DFT results

PBEsol gives ordered Sn0.75Ge0.25Te (P2/c, No. 13) (under uniaxial strain of -3% in the [001] direction) a spectral reflectance at 589 nm of 77.48 %, a refractive index at a wavelength of 589 nm of 2.625, a k at 589 nm of 5.787, a refractive index at a wavelength of 193 nm of 1.452 and a k at 193 nm of 2.183.
PBEsol predicts that NbRh8 (I4/mmm, No. 139) has a spectral reflectance at 589 nm of 68.44 %, a refractive index at a wavelength of 589 nm of 3.541, a k at 589 nm of 4.925, a refractive index at a wavelength of 193 nm of 0.714 and a k at 193 nm of 2.218.
PBEsol predicts that 1T-palladium diselenide has a spectral reflectance at 589 nm of 74.33 %, a refractive index at a wavelength of 589 nm of 2.237, a k at 589 nm of 4.938, a refractive index at a wavelength of 193 nm of 1.614 and a k at 193 nm of 1.065.
PBEsol gives Au4ZnCdO8 (F-43m, No. 216) (remark: doubtful: the cells may be in different spin or electronic states, so their differences needn't come from the stated change) a spectral reflectance at 589 nm of 27.54 %, a refractive index at a wavelength of 589 nm of 2.820, a k at 589 nm of 0.988, a refractive index at a wavelength of 193 nm of 1.283 and a k at 193 nm of 0.973.
r²SCAN predicts that CaYPd4Si2P2 (P4mm, No. 99) has a spectral reflectance at 589 nm of 42.59 %, a refractive index at a wavelength of 589 nm of 2.439, a refractive index at a wavelength of 193 nm of 1.875 and a k at 193 nm of 1.636.
WC gives Cu2NiAl3 (P4/mmm, No. 123) a spectral reflectance at 589 nm of 66.61 %, a refractive index at a wavelength of 589 nm of 2.730, a k at 589 nm of 4.335, a refractive index at a wavelength of 193 nm of 1.182 and a k at 193 nm of 2.190.
PBEsol predicts that zinc-blende mercury sulfide has a spectral reflectance at 589 nm of 30.11 %, a refractive index at a wavelength of 589 nm of 3.151, a k at 589 nm of 0.896, a refractive index at a wavelength of 193 nm of 2.087 and a k at 193 nm of 1.239. In experiments on it, the refractive index is 3.37 (at 589 nm, cation coordination 4, mean if anisotropic).
r²SCAN+rVV10 predicts that Ta2MoS4Se2 (P-6m2, No. 187) ((0001) biaxial strain, ε = +3%) has a spectral reflectance at 589 nm of 31.95 %, a refractive index at a wavelength of 589 nm of 3.515, a k at 589 nm of 0.525, a refractive index at a wavelength of 193 nm of 1.831 and a k at 193 nm of 1.833.
PBEsol gives PtCu3 (Pmm2, No. 25) (uniaxial [010] strain of -3%, laterally clamped) a spectral reflectance at 589 nm of 63.12 %, a refractive index at a wavelength of 589 nm of 2.440, a k at 589 nm of 3.825 and a k at 193 nm of 1.701.
r²SCAN predicts that RePd6Au2 (C2/m) (-0.5% biaxial strain in the (010) plane) has a spectral reflectance at 589 nm of 69.04 %, a refractive index at a wavelength of 589 nm of 2.884, a k at 589 nm of 4.709, a refractive index at a wavelength of 193 nm of 1.097 and a k at 193 nm of 1.715.
r²SCAN gives Sr2RuAlS6 (Fm-3m, No. 225) a spectral reflectance at 589 nm of 26.38 %, a refractive index at a wavelength of 589 nm of 2.583, a k at 589 nm of 1.093, a refractive index at a wavelength of 193 nm of 1.920 and a k at 193 nm of 1.528.
r²SCAN predicts that Pd2InSn (Pmmm) has a spectral reflectance at 589 nm of 64.28 %, a refractive index at a wavelength of 589 nm of 2.088, a k at 589 nm of 3.720, a refractive index at a wavelength of 193 nm of 1.128 and a k at 193 nm of 2.107.
EV93 predicts that K2CuAuI6 (I4/mmm) (remark: doubtful: the result may have an error that comes from the set-up or the analysis) has a spectral reflectance at 589 nm of 13.68 %.
LDA predicts that PbMgSe2 (Pmmn, No. 59) has a spectral reflectance at 589 nm of 45.09 %, a refractive index at a wavelength of 589 nm of 4.298, a refractive index at a wavelength of 193 nm of 1.509 and a k at 193 nm of 1.620.
TPSS gives LiAsO2 (P4/nmm) a spectral reflectance at 589 nm of 26.49 %, a refractive index at a wavelength of 589 nm of 2.969, a k at 589 nm of 0.634, a refractive index at a wavelength of 193 nm of 1.567 and a k at 193 nm of 0.993.
PBEsol predicts that rock-salt tin telluride has a spectral reflectance at 589 nm of 72.66 %, a refractive index at a wavelength of 589 nm of 3.192, a k at 589 nm of 5.396, a refractive index at a wavelength of 193 nm of 1.475 and a k at 193 nm of 2.108. Experiment gives SnTe (Fm-3m) a refractive index of 6.5 (at 1000 nm, 298 K).
r²SCAN-L gives Ti5Ir4Al (P4/mmm, No. 123) a spectral reflectance at 589 nm of 48.41 %, a refractive index at a wavelength of 589 nm of 3.850, a k at 589 nm of 2.516, a refractive index at a wavelength of 193 nm of 1.292 and a k at 193 nm of 2.393.
r²SCAN predicts that Zr2S3 (C2/m, No. 12) has a spectral reflectance at 589 nm of 32.26 %, a refractive index at a wavelength of 589 nm of 1.406, a k at 589 nm of 1.585, a refractive index at a wavelength of 193 nm of 2.281 and a k at 193 nm of 1.706.
PBEsol gives CdPbSeTe (P4/nmm, No. 129) a spectral reflectance at 589 nm of 60.42 %, a k at 589 nm of 3.759, a refractive index at a wavelength of 193 nm of 1.274 and a k at 193 nm of 1.726.
OFR2 gives Cr (Im-3m) (+0.5% biaxial strain in the (001) plane) a spectral reflectance at 589 nm of 64.28 %, a refractive index at a wavelength of 589 nm of 4.864, a k at 589 nm of 4.480, a refractive index at a wavelength of 193 nm of 0.612 and a k at 193 nm of 2.135. Experimentally, unstrained Cr (Im-3m) has a refractive index of 3.18 (at 563.5 nm).
PBEsol gives W3Pb (Pm-3n, No. 223) ((111) biaxial strain, ε = +0.5%) a spectral reflectance at 589 nm of 56.42 %, a refractive index at a wavelength of 589 nm of 4.606, a k at 589 nm of 3.293, a refractive index at a wavelength of 193 nm of 2.133 and a k at 193 nm of 2.435.
PBEsol predicts that TiPt3 (Pmmn, No. 59) (cell parameters taken from TiNi3) has a spectral reflectance at 589 nm of 50.26 % and a k at 589 nm of 2.616.
r²SCAN+D3(BJ) gives AlIn5N5As (P-6m2, No. 187) a spectral reflectance at 589 nm of 33.88 %, a refractive index at a wavelength of 589 nm of 3.557, a k at 589 nm of 0.868, a refractive index at a wavelength of 193 nm of 1.864 and a k at 193 nm of 1.798.
r²SCAN predicts that ZrTaNi2Au2Al2 (P3m1, No. 156) has a spectral reflectance at 589 nm of 47.94 %, a refractive index at a wavelength of 589 nm of 4.191, a k at 589 nm of 2.292, a refractive index at a wavelength of 193 nm of 1.772 and a k at 193 nm of 2.168.
PBEsol gives HfV2WO10 (P4, No. 75) (remark: doubtful: two programs disagree under PBEsol) a spectral reflectance at 589 nm of 20.09 % and a k at 193 nm of 1.143.
PBEsol gives Ti2Zr2O (P4/mmm, No. 123) a spectral reflectance at 589 nm of 61.65 %, a refractive index at a wavelength of 589 nm of 3.173, a k at 589 nm of 3.960, a refractive index at a wavelength of 193 nm of 1.064 and a k at 193 nm of 1.854.
TM predicts that CrRh2Pb (I4/mmm) has a spectral reflectance at 589 nm of 64.50 %, a refractive index at a wavelength of 589 nm of 3.657, a k at 589 nm of 4.417, a refractive index at a wavelength of 193 nm of 1.672 and a k at 193 nm of 1.994.
r²SCAN+D3(BJ) gives FeNiSe (P-3m1, No. 164) a spectral reflectance at 589 nm of 47.36 %, a refractive index at a wavelength of 589 nm of 2.968, a k at 589 nm of 2.610, a refractive index at a wavelength of 193 nm of 1.914 and a k at 193 nm of 1.545.
r²SCAN gives BaAu2Al2 (C2/m) (at 0.5 GPa) a spectral reflectance at 589 nm of 67.00 %, a refractive index at a wavelength of 589 nm of 1.612, a k at 589 nm of 3.566, a refractive index at a wavelength of 193 nm of 1.159 and a k at 193 nm of 1.767.
PBEsol predicts that MoPt2Co (Cmcm) (on the lattice of MoRh2Co) has a spectral reflectance at 589 nm of 63.37 %, a refractive index at a wavelength of 589 nm of 4.689, a k at 589 nm of 4.340, a refractive index at a wavelength of 193 nm of 1.194 and a k at 193 nm of 2.399.
PBEsol gives Ca2FeCuO4 (Cmmm) a spectral reflectance at 589 nm of 16.74 %, a refractive index at a wavelength of 589 nm of 2.148, a k at 589 nm of 0.640, a refractive index at a wavelength of 193 nm of 1.847 and a k at 193 nm of 0.709.
rev-vdW-DF2 predicts that HfZrI4Cl2 (C2, No. 5) (ε_biax = +2% in the (001) plane, all other strains zero) has a spectral reflectance at 589 nm of 14.08 %, a refractive index at a wavelength of 589 nm of 2.198, a k at 589 nm of 0.071, a refractive index at a wavelength of 193 nm of 2.202 and a k at 193 nm of 1.187.